Simulation summary

We ran r2SCAN+U on manganese(II) oxide (No. 136) and found that its E(trial's own order) − E(lowest order found, collinear or not) is 0.0 meV per magnetic atom, its non-collinear energy gain ΔE at fixed cell and atomic positions is 0.0 meV per magnetic atom, its stabilisation energy of non-collinear magnetic order with respect to the lowest-energy collinear order is 0.0 meV per magnetic atom, its E(lowest coplanar or collinear) − E(noncoplanar) is 0.0 meV per magnetic atom, its stabilization energy of the lowest collinear or noncollinear state relative to the ferromagnet is 126 meV per magnetic atom and its magnetisation μ₀M with spins free to rotate is 0.00 T. When Li4Mn8Fe3AlO16 (No. 6) is calculated with r2SCAN+U, the E(trial's own order) − E(lowest order found, collinear or not) is 5.7 meV per magnetic atom, the non-collinear energy gain ΔE at fixed cell and atomic positions is 4.7 meV per magnetic atom, the stabilisation energy of non-collinear magnetic order with respect to the lowest-energy collinear order is 5.7 meV per magnetic atom, the E(lowest coplanar or collinear) − E(noncoplanar) is 0.0 meV per magnetic atom and the stabilization energy of the lowest collinear or noncollinear state relative to the ferromagnet is 175 meV per magnetic atom.